Simulation summary

When H interstitial in an amorphous In-W mixed oxide (In:W = 5:1 by moles of metal) (165-atom sample no. 5, Fermi level at the conduction band minimum, against ½H2) is calculated with HISS (remark: a learned potential made the glass; not checked against measurements), the site-minimum formation energy, charge +1 is -0.45 eV, the minimum formation energy across sites in the -1 charge state, excluding non-hydride configurations at -1 is 0.08 eV and the formation energy of a hydroxyl with two nearby trapped electrons at the most stable site in charge state -1 is -0.61 eV. We ran HISS on H interstitial in an amorphous In-Mg mixed oxide (In:Mg = 5:1 by moles of metal) (145-atom sample no. 2, Fermi level at the conduction band minimum, against ½H2) (remark: a learned potential made the glass; not checked against measurements; includes a lasting rearrangement of the glass) and found that its formation energy of a hydroxyl with two nearby trapped electrons at the most stable site in charge state -1 is -0.43 eV. When H interstitial in an amorphous Sn-Zn mixed oxide (Sn:Zn = 1:1 by moles of metal) (155-atom sample no. 1, Fermi level at the conduction band minimum, against ½H2) is calculated with HISS (remark: a learned potential made the glass; not checked against measurements), the site-minimum formation energy, charge +1 is -1.08 eV and the minimum formation energy across sites in the -1 charge state, excluding non-hydride configurations at -1 is 0.49 eV. We ran DD-PBE0 on interstitial hydrogen in amorphous SnO₂ (156-atom sample no. 3, Fermi level at the conduction band minimum, against ½H2) (remark: a learned potential made the glass; not checked against measurements) and found that its site-minimum formation energy, charge +1 is -1.49 eV and its minimum formation energy across sites in the -1 charge state, excluding non-hydride configurations at -1 is 0.59 eV. When H_i in a-In-W-Zn-O (In:W:Zn = 3:1:2) (155-atom sample no. 2, Fermi level at the conduction band minimum, against ½H2) is calculated with HSE06 (relaxed in HSE06) (remark: a learned potential made the glass; not checked against measurements; includes a lasting rearrangement of the glass), the formation energy of a hydroxyl with two nearby trapped electrons at the most stable site in charge state -1 is -0.98 eV. We ran HSE06 (relaxed in HSE06) on H interstitial in an amorphous Ga-Zn mixed oxide (Ga:Zn = 1:2 by moles of metal) (156-atom sample no. 4, Fermi level at the conduction band minimum, against ½H2) (remark: a learned potential made the glass; not checked against measurements; includes a lasting rearrangement of the glass) and found that its formation energy of a hydroxyl with two nearby trapped electrons at the most stable site in charge state -1 is 0.25 eV.